DFT results

Q: What does r2SCAN shifted to the HSE06 gap give for Ba2YCu2F11 (P32)?
A: The direct absorption onset at α = 1 μm⁻¹ is 4.92 eV, the calculated absorption edge offset above E_g is 0.00 eV, the direct absorption onset at α = 10 μm⁻¹ is 6.12 eV, the direct absorption coefficient at 589 nm is 0.00 per μm and the ideal solar cell efficiency for a 0.5 μm thick absorber with direct absorption only is 0.0 %.

Q: What does r2SCAN shifted to the HSE06 gap give for TlLaCu2F8 (I422)?
A: The direct absorption onset at α = 1 μm⁻¹ is 4.02 eV, the calculated absorption edge offset above E_g is 0.03 eV, the direct absorption onset at α = 10 μm⁻¹ is 4.11 eV, the direct absorption coefficient at 589 nm is 0.00 per μm and the ideal solar cell efficiency for a 0.5 μm thick absorber with direct absorption only is 0.0 %.

Q: What does r2SCAN shifted to the HSE06 gap give for UO2(SeO4) (P21/c)?
A: The direct absorption onset at α = 1 μm⁻¹ is 4.45 eV, the calculated absorption edge offset above E_g is 0.06 eV, the direct absorption onset at α = 10 μm⁻¹ is 4.62 eV, the direct absorption coefficient at 589 nm is 0.00 per μm and the ideal solar cell efficiency for a 0.5 μm thick absorber with direct absorption only is 0.0 %.

Q: What does r2SCAN+rVV10 shifted to the HSE06 gap give for CsRb2Cl3 (P-3m1)?
A: The direct absorption onset at α = 1 μm⁻¹ is 6.33 eV, the calculated absorption edge offset above E_g is 0.02 eV, the direct absorption onset at α = 10 μm⁻¹ is 6.98 eV, the direct absorption coefficient at 589 nm is 0.00 per μm and the ideal solar cell efficiency for a 0.5 μm thick absorber with direct absorption only is 0.0 %.

Task: estimate the r2SCAN+U shifted to the HSE06 gap result for RbMo(SO4)2 (P-3).
Answer: direct absorption onset at α = 1 μm⁻¹ 4.78 eV, calculated absorption edge offset above E_g 0.83 eV, direct absorption onset at α = 10 μm⁻¹ 6.20 eV, direct absorption coefficient at 589 nm 0.00 per μm and ideal solar cell efficiency for a 0.5 μm thick absorber with direct absorption only 0.0 %

Q: What does r2SCAN+rVV10 shifted to the HSE06 gap give for Rb3HClF (P21/m)?
A: The direct absorption onset at α = 1 μm⁻¹ is 5.06 eV, the calculated absorption edge offset above E_g is 0.53 eV, the direct absorption onset at α = 10 μm⁻¹ is 5.21 eV, the direct absorption coefficient at 589 nm is 0.00 per μm and the ideal solar cell efficiency for a 0.5 μm thick absorber with direct absorption only is 0.0 %.

Q: What does r2SCAN shifted to the HSE06 gap give for Zn7(SO4)2(OH)10 (P-1)?
A: The direct absorption onset at α = 1 μm⁻¹ is 5.93 eV, the calculated absorption edge offset above E_g is 0.79 eV, the direct absorption onset at α = 10 μm⁻¹ is 7.01 eV, the direct absorption coefficient at 589 nm is 0.00 per μm and the ideal solar cell efficiency for a 0.5 μm thick absorber with direct absorption only is 0.0 %.

Q: What does r2SCAN+rVV10 shifted to the HSE06 gap give for Y2H2IBr3 (P3m1)?
A: The direct absorption onset at α = 1 μm⁻¹ is 4.23 eV, the calculated absorption edge offset above E_g is 0.16 eV, the direct absorption onset at α = 10 μm⁻¹ is 4.38 eV, the direct absorption coefficient at 589 nm is 0.00 per μm and the ideal solar cell efficiency for a 0.5 μm thick absorber with direct absorption only is 0.0 %.

Q: What does r2SCAN shifted to the HSE06 gap give for NaSc(BH4)4 (Cmcm)?
A: The direct absorption onset at α = 1 μm⁻¹ is 6.55 eV, the calculated absorption edge offset above E_g is 0.16 eV, the direct absorption onset at α = 10 μm⁻¹ is 6.63 eV, the direct absorption coefficient at 589 nm is 0.00 per μm and the ideal solar cell efficiency for a 0.5 μm thick absorber with direct absorption only is 0.0 %.

Q: What does r2SCAN+rVV10 shifted to the HSE06 gap give for Cr2TiO8 (C2/c)?
A: The direct absorption onset at α = 1 μm⁻¹ is 3.75 eV, the calculated absorption edge offset above E_g is 0.05 eV, the direct absorption onset at α = 10 μm⁻¹ is 3.82 eV, the direct absorption coefficient at 589 nm is 0.00 per μm and the ideal solar cell efficiency for a 0.5 μm thick absorber with direct absorption only is 0.4 %.

Q: What does r2SCAN shifted to the HSE06 gap give for NaCu2AcF8 (I422)?
A: The direct absorption onset at α = 1 μm⁻¹ is 5.66 eV, the calculated absorption edge offset above E_g is 0.15 eV, the direct absorption onset at α = 10 μm⁻¹ is 5.70 eV, the direct absorption coefficient at 589 nm is 0.00 per μm and the ideal solar cell efficiency for a 0.5 μm thick absorber with direct absorption only is 0.0 %.

Task: estimate the r2SCAN shifted to the HSE06 gap result for Tl2GeF6 (P-3m1).
Answer: direct absorption onset at α = 1 μm⁻¹ 6.05 eV, calculated absorption edge offset above E_g 0.03 eV, direct absorption onset at α = 10 μm⁻¹ 6.25 eV, direct absorption coefficient at 589 nm 0.00 per μm and ideal solar cell efficiency for a 0.5 μm thick absorber with direct absorption only 0.0 %

Task: estimate the r2SCAN shifted to the HSE06 gap result for Lu2Mo4O15 (P21/c).
Answer: direct absorption onset at α = 1 μm⁻¹ 4.86 eV, calculated absorption edge offset above E_g 0.08 eV, direct absorption onset at α = 10 μm⁻¹ 4.97 eV, direct absorption coefficient at 589 nm 0.00 per μm and ideal solar cell efficiency for a 0.5 μm thick absorber with direct absorption only 0.0 %

Q: What does r2SCAN+U shifted to the HSE06 gap give for Ca2Fe(PO4)2·2H2O (P-1)?
A: The direct absorption onset at α = 1 μm⁻¹ is 5.52 eV, the calculated absorption edge offset above E_g is 1.25 eV, the direct absorption onset at α = 10 μm⁻¹ is 7.97 eV, the direct absorption coefficient at 589 nm is 0.00 per μm and the ideal solar cell efficiency for a 0.5 μm thick absorber with direct absorption only is 0.0 %.

Task: estimate the r2SCAN+rVV10 shifted to the HSE06 gap result for C5H8N2S (Cmcm).
Answer: direct absorption onset at α = 1 μm⁻¹ 4.51 eV, calculated absorption edge offset above E_g 0.38 eV, direct absorption onset at α = 10 μm⁻¹ 4.69 eV, direct absorption coefficient at 589 nm 0.00 per μm and ideal solar cell efficiency for a 0.5 μm thick absorber with direct absorption only 0.0 %

Q: What does r2SCAN shifted to the HSE06 gap give for Lu2MoO6 (I41/acd)?
A: The direct absorption onset at α = 1 μm⁻¹ is 3.59 eV, the calculated absorption edge offset above E_g is 0.12 eV, the direct absorption onset at α = 10 μm⁻¹ is 4.44 eV, the direct absorption coefficient at 589 nm is 0.00 per μm and the ideal solar cell efficiency for a 0.5 μm thick absorber with direct absorption only is 0.9 %.

Q: What does r2SCAN shifted to the HSE06 gap give for TlBa2TaO6 (I4/m)?
A: The direct absorption onset at α = 1 μm⁻¹ is 4.54 eV, the calculated absorption edge offset above E_g is 0.75 eV, the direct absorption onset at α = 10 μm⁻¹ is 4.84 eV, the direct absorption coefficient at 589 nm is 0.00 per μm and the ideal solar cell efficiency for a 0.5 μm thick absorber with direct absorption only is 0.0 %.

Task: estimate the r2SCAN shifted to the HSE06 gap result for NbO2F (P-1).
Answer: direct absorption onset at α = 1 μm⁻¹ 4.00 eV, calculated absorption edge offset above E_g 1.16 eV, direct absorption onset at α = 10 μm⁻¹ 4.25 eV, direct absorption coefficient at 589 nm 0.00 per μm and ideal solar cell efficiency for a 0.5 μm thick absorber with direct absorption only 0.4 %

Task: estimate the r2SCAN shifted to the HSE06 gap result for LuCuS2 (Pnma).
Answer: direct absorption onset at α = 1 μm⁻¹ 3.05 eV, calculated absorption edge offset above E_g 0.34 eV, direct absorption onset at α = 10 μm⁻¹ 3.45 eV, direct absorption coefficient at 589 nm 0.00 per μm and ideal solar cell efficiency for a 0.5 μm thick absorber with direct absorption only 3.6 %

Task: estimate the r2SCAN shifted to the HSE06 gap result for K5TaO5 (C2/c).
Answer: direct absorption onset at α = 1 μm⁻¹ 4.28 eV, calculated absorption edge offset above E_g 0.14 eV, direct absorption onset at α = 10 μm⁻¹ 5.40 eV, direct absorption coefficient at 589 nm 0.00 per μm and ideal solar cell efficiency for a 0.5 μm thick absorber with direct absorption only 0.0 %

Q: What does r2SCAN+rVV10 shifted to the HSE06 gap give for Cs2RbYBr6 (P21/c)?
A: The direct absorption onset at α = 1 μm⁻¹ is 5.86 eV, the calculated absorption edge offset above E_g is 0.08 eV, the direct absorption onset at α = 10 μm⁻¹ is 5.99 eV, the direct absorption coefficient at 589 nm is 0.00 per μm and the ideal solar cell efficiency for a 0.5 μm thick absorber with direct absorption only is 0.0 %.

Task: estimate the r2SCAN shifted to the HSE06 gap result for Mg2WO5 (Cmcm).
Answer: direct absorption onset at α = 1 μm⁻¹ 4.52 eV, calculated absorption edge offset above E_g 0.62 eV, direct absorption onset at α = 10 μm⁻¹ 5.00 eV, direct absorption coefficient at 589 nm 0.00 per μm and ideal solar cell efficiency for a 0.5 μm thick absorber with direct absorption only 0.0 %

Q: What does r2SCAN+rVV10 shifted to the HSE06 gap give for Sr(PF6)2 (P-4m2)?
A: The direct absorption onset at α = 1 μm⁻¹ is 11.17 eV, the calculated absorption edge offset above E_g is 0.97 eV, the direct absorption onset at α = 10 μm⁻¹ is 11.50 eV, the direct absorption coefficient at 589 nm is 0.00 per μm and the ideal solar cell efficiency for a 0.5 μm thick absorber with direct absorption only is 0.0 %.

Task: estimate the r2SCAN shifted to the HSE06 gap result for Ba2Gd2O5 (P4mm).
Answer: direct absorption onset at α = 1 μm⁻¹ 4.54 eV, calculated absorption edge offset above E_g 0.65 eV, direct absorption onset at α = 10 μm⁻¹ 5.34 eV, direct absorption coefficient at 589 nm 0.00 per μm and ideal solar cell efficiency for a 0.5 μm thick absorber with direct absorption only 0.0 %